Simulation summary

r²SCAN gives LiRuO3 (Pnma) a density of electronic states g(E) within roughly 0.4 eV on either side of the Fermi level of 0.641 states/eV per atom. TASK gives the (110) surface of PtGaAl4 (I41/amd) (8.4 Å film) an electron work function of 4.43 eV. PET-MAD-S 1.6 (machine-learned potential) predicts that monoclinic ordered Na₀.₅Li₁.₅CuAs (Pm, No. 6) has a ΔEf of -0.52 eV per atom. r²SCAN gives monoclinic Zn₂Ca₃Si₄ (C2/m, No. 12) a volume of 20.9 Å³/atom. r²SCAN gives the neutral selenium vacancy (site 4 of 8) in monoclinic Mo₂WNbSe₈ (Cm, No. 8) (24-atom cell, from the pure elements) (remark: doubtful: it includes the strain energy of another functional's geometry) a formation energy E_f of 3.24 eV. PBEsol predicts that selenium replacing oxygen (6-fold site) in tetragonal TaGdNaKO₅ (P4/nmm, No. 129) (1 in 20) has a unit-cell parameter a of 5.660 Å, a unit-cell parameter c of 8.623 Å, an avg. dopant–NN distance of 2.396 Å and a per-atom volume change ΔV/V0 of 5.686 %. r²SCAN predicts that the (110) surface of Ti3WNi2 (P4/mmm) (8.7 Å film) has a calculated energy band gap of 0.00 eV. GW (G₀W₀@r2SCAN) gives CsRbAuP (Amm2) a calculated largest eigenvalue gap in the neighborhood of the Fermi level of 1.354 eV and a calculated energy gap between occupied and unoccupied states of 1.354 eV. r2SCAN+rVV10 predicts that a 2D sheet of monoclinic ZrTl₄Se₄ (C2/m, No. 12) (2 layers) has a VBM depth below vacuum of 4.64 eV. rev-vdW-DF2 gives monoclinic FeHf₂Si₂ (C2/m, No. 12) a density of electronic states g(E) within roughly 0.4 eV on either side of the Fermi level of 0.570 states/eV per atom. HSE03 gives the (100) surface of Ba2AgSbO6 (I4/m) (8.4 Å film) a VBM depth below vacuum of 6.36 eV. r²SCAN gives monoclinic AuAgLa₆O₁₂ (C2/m, No. 12) an electron effective mass of 1.85 mₑ.